Task: estimate the rev-vdW-DF2 result for Ag at the Te position (6-fold site) in Te₄O₉ (No. 148) (1/8 substitution).
Answer: total magnetic moment per cell 0.969 μB and largest atomic spin magnetic moment 0.065 μB

Q: What does r²SCAN give for a neutral Tc-on-Tl antisite in Tl₂TcCl₆ (No. 225) (relative to the pure elements, supercell of 36 atoms) (remark: doubtful: the cell's symmetry or starting geometry may have kept it from a lower structure)?
A: The defect formation energy is 7.08 eV.

Task: estimate the r²SCAN result for Pb substituting for Ag (3-fold site) in Ag4TeO4S (P213) (1 in 16).
Answer: substitution energy E_sub -0.13 eV

Task: estimate the PBEsol+DMFT result for a (112̄0)-oriented RbCrSe₂ surface (No. 160) (5.7 Å slab).
Answer: largest local d moment surviving at long times in the paramagnet 3.297 μB and max. instantaneous d moment 3.491 μB

Task: estimate the GGA-PBEsol result for a neutral Cl vacancy (4-fold site) in KNa2SbCl6 (R3) (30-atom cell).
Answer: mean outward relaxation of the nearest neighbours around the defect -0.097 angstrom and maximum host-atom displacement 1.250 angstrom

Q: What does GGA-PBEsol give for Pb at the Ag position (site 2 of 3) in Ag₄SiSe₄ (No. 8) (1/16 substitution)?
A: The cell length a is 9.241 angstrom, the b-axis lattice constant is 8.725 angstrom, the lattice parameter c is 6.672 angstrom, the doped-site bond distance d_avg, averaged over the 7 nearest neighbours is 3.029 angstrom and the relative variation of the volume per atom is 2.456 %.

Q: What does HSE06+D3 give for Ge at the C position in CuC₂N₃ (No. 63) (1/12 substitution)?
A: The cell length a is 3.634 angstrom, the b-axis lattice constant is 6.137 angstrom, the lattice parameter c is 15.50 angstrom, the doped-site bond distance d_avg, averaged over the 2 nearest neighbours is 1.730 angstrom and the relative variation of the volume per atom is -0.965 %.

Q: What does optB88-vdW give for Mg at the Nb position (site 2 of 2) in monoclinic NbTe₂ (1/9 substitution)?
A: The N(E) within ~0.4 eV of E_F is 0.575 states/eV per atom.

Task: estimate the r²SCAN+SOC result for MgHfPd₂ (No. 194).
Answer: N(E) within ~0.4 eV of E_F 0.561 states/eV per atom

Q: What does DFT-LDA give for Nb₄Co₂Ag (No. 65)?
A: The N(E) within ~0.4 eV of E_F is 1.076 states/eV per atom.

Task: estimate the r²SCAN result for a neutral Zr-on-Ga antisite in ZrRuCoGa (No. 216) (calculated in a cell of 32 atoms).
Answer: N(E) within ~0.4 eV of E_F 0.376 states/eV per atom

Q: What does r²SCAN give for CaCu3Si3GeO12 (R-3)?
A: The volume per atom is 8.6 A^3/atom.